{"formula": "Hf2Zr2CN3", "sg": "Cmmm, orthorhombic", "xc": "PBE+SOC", "remark": "doubtful: it includes the strain energy of another functional's geometry", "enthalpy of mixing ΔH_mix from the Cmmm end members Hf4CN3 and Zr4CN3 [meV/atom]": -6.172}